Task: estimate the r2SCAN+rVV10 result for F-covered Mo(110) at a coverage of 3.6 F atoms/nm², starting from the clean surface (0.84 nm² cell) (remark: from a provisional projection).
Answer: mean ICOHP of the intact back bonds to Mo before the modification (surface Mo bonded to 1 F of the added atoms) -2.27 eV and mean ICOHP of the intact back bonds to Mo after the modification (surface Mo bonded to 1 F of the added atoms) -2.18 eV